DFT results

According to RPBE on rescaled rev-vdW-DF2 geometries, interstitial silicon beneath the stepped Rh(211) surface (Si coverage of 1.4 atoms/nm², most favorable site 2.15 to 4.3 Å beneath the surface) (remark: the same calculation in rev-vdW-DF2 missed its lab check on pure metals; metastable, as a structure with a displaced host atom lies over 1 eV lower) has an absorption energy (Si taken from solid Si, negative if exothermic) of 1.36 eV and an energy difference ΔE with respect to Si at the surface adsorption site of 3.42 eV.

According to rev-vdW-DF2, O in a subsurface interstitial site below the Si-terminated (021) surface of C49-TiSi₂ (axes a < c < b, 1.2 O atoms/nm², most stable site up to 2.37 Å deep) (remark: this method missed its lab check on pure metals; the real surface would probably be partly covered by its own adatoms; metastable, as a structure with a displaced host atom lies lower) has an absorption energy (μ_O = E(H₂O) − E(H₂), gas-phase references, exothermic negative) of 0.86 eV and an energy difference ΔE with respect to O at the surface adsorption site of 2.22 eV.